Computed values

With r2SCAN meta-GGA, we obtain for a (201̄)-oriented surface of Sc₂CoSi₂ in C2/m (outermost layer Sc, subsurface ScSi) a surface formation energy of 1.3 J m⁻².
With r2SCAN meta-GGA, we obtain for a (101̄0)-oriented surface of SrLaGa₄ in P6/mmm (outermost layer half a plane of SrLa, subsurface 2 Ga) a surface formation energy of 1.2 J m⁻².
With r2SCAN meta-GGA, we obtain for a (100)-oriented surface of ZrGeSb in P4/nmm (outermost layer ZrGeSb, subsurface ZrGeSb) a surface formation energy of 1.4 J m⁻².
Calculations on a (101̄0)-oriented surface of WRu₃ in P6₃/mmc (outermost layer 2 Ru, subsurface WRu) with r2SCAN meta-GGA yield a surface formation energy of 2.7 J m⁻².
With r2SCAN meta-GGA, we obtain for a (010)-oriented surface of 2H Cu₃Al martensite (outermost layer half a plane of CuAl, subsurface 2 Cu) a surface formation energy of 1.7 J m⁻².
With r2SCAN meta-GGA, we obtain for the (101) surface of RuSb in Pnma (ending in Sb over Ru2Sb) a surface formation energy of 1.3 J m⁻².
Calculations on a (011̄5)-oriented surface of Ni₃Ir₂ in R3̄m (outermost layer Ni₃Ir₂, subsurface Ni₃Ir₂) with r2SCAN meta-GGA yield a surface formation energy of 2.2 J m⁻².
With r2SCAN meta-GGA, we obtain for a (0001)-oriented surface of ZrAgAl in P6̄m2 (outermost layer half a plane of Zr, subsurface AgAl) a surface formation energy of 1.7 J m⁻².
Calculations on a (112)-oriented surface of BaAl₄ in I4/mmm (outermost layer Al, subsurface BaAl₂) with r2SCAN meta-GGA yield a surface formation energy of 0.8 J m⁻².
With r2SCAN meta-GGA, we obtain for the (10-11) surface of TlAgO2 in R-3m (ending in half a plane of Tl over O) a surface formation energy of 1.0 J m⁻².
Calculations on a (001)-oriented surface of CuGa₂O(SeO₃)₃ in Pmna (outermost layer O, subsurface Se) with r2SCAN meta-GGA yield a surface formation energy of 0.1 J m⁻².
With r²SCAN+rVV10, we obtain for a (101̄1)-oriented surface of KBiSe₂ in R3̄m (outermost layer half a plane of Bi, subsurface Se) a surface formation energy of 0.5 J m⁻².
Calculations on a (001)-oriented surface of La₃AgZn₂ in P4/mmm (outermost layer half a plane of Ag, subsurface La) with r2SCAN meta-GGA yield a surface formation energy of 1.0 J m⁻².
Calculations on a (111)-oriented surface of Ag₄SiO₄ in P4₂/n (outermost layer O, subsurface Ag) with r2SCAN meta-GGA yield a surface formation energy of 0.6 J m⁻².
Calculations on the (10-10) surface of low-temperature phase MnBi in P63/mmc (ending in Bi over 2 Mn) with r2SCAN meta-GGA yield a surface formation energy of 0.6 J m⁻².
Calculations on a (311)-oriented surface of spinel CdFe₂O₄ in Fd3̄m (outermost layer half a plane of Fe, subsurface 2 O) with r²SCAN+U yield a surface formation energy of 1.3 J m⁻².
With r2SCAN meta-GGA, we obtain for the (010) surface of SrSn4 in Cmcm (ending in 2 Sn over Sr) a surface formation energy of 0.4 J m⁻².
Calculations on a (001)-oriented surface of K₂ReOCl₅ in Pnma (outermost layer Cl, subsurface O, Cl and Cl) with r²SCAN+rVV10 yield a surface formation energy of 0.2 J m⁻².
Calculations on a (110)-oriented surface of double perovskite Ba₂MnWO₆ (outermost layer 2 O, subsurface Ba₂MnWO₂) with r²SCAN+U yield a surface formation energy of 1.0 J m⁻².
Calculations on a (001)-oriented surface of MgNi₂O₄ in I4₁/amd (outermost layer half a plane of Mg, subsurface 2 O) with r2SCAN meta-GGA yield a surface formation energy of 0.8 J m⁻².
Calculations on a (112̄0)-oriented surface of HfZr₃Ru₄ in R3̄m (outermost layer HfZr₃Ru₄, subsurface HfZr₃Ru₄) with r2SCAN meta-GGA yield a surface formation energy of 2.4 J m⁻².
Calculations on a (112̄1)-oriented surface of YbCd₂Sb₂ in P3̄m1 (outermost layer Cd, subsurface Sb) with r²SCAN+rVV10 yield a surface formation energy of 0.8 J m⁻².
Calculations on a (110)-oriented surface of cubic perovskite BaNbO₃ in Pm3̄m (outermost layer half a plane of O, subsurface BaNbO) with r2SCAN meta-GGA yield a surface formation energy of 1.5 J m⁻².
With r²SCAN+rVV10, we obtain for a (101̄1)-oriented surface of RbYbS₂ in R3̄m (outermost layer half a plane of S, subsurface half a plane of Yb, half a plane of S and Rb) a surface formation energy of 0.7 J m⁻².
Calculations on a (111)-oriented surface of Ca₂Zn₃Si in Fmmm (outermost layer ZnSi, subsurface 2 Ca) with r2SCAN meta-GGA yield a surface formation energy of 0.9 J m⁻².
Calculations on the (10-14) surface of GaAlF6 in R-3 (ending in 2 F over GaAlF2) with r2SCAN meta-GGA yield a surface formation energy of 1.0 J m⁻².
With r2SCAN meta-GGA, we obtain for a (0001)-oriented surface of Fe₂Co₂Ge in R3̄m (outermost layer half a plane of Ge, subsurface Co) a surface formation energy of 2.2 J m⁻².
With r²SCAN+rVV10, we obtain for a (101̄)-oriented surface of BaGeS₃ in P2₁/c (outermost layer BaS, subsurface S) a surface formation energy of 0.6 J m⁻².
Calculations on the (001) surface of Te3SeO8 in P-1 (ending in O over Se) with r²SCAN+rVV10 yield a surface formation energy of 0.2 J m⁻².
Calculations on the (10-12) surface of BaZnSi in P63/mmc (ending in ZnSi over 2 Ba) with r2SCAN meta-GGA yield a surface formation energy of 0.7 J m⁻².
With r2SCAN meta-GGA, we obtain for a (010)-oriented surface of BaSn₂O₃ in C2/c (outermost layer Ba, subsurface O) a surface formation energy of 0.7 J m⁻².
Calculations on the (10-10) surface of Mn3Nb6O11 in P-3m1 (ending in half a plane of O over MnO) with r²SCAN+U yield a surface formation energy of 1.6 J m⁻².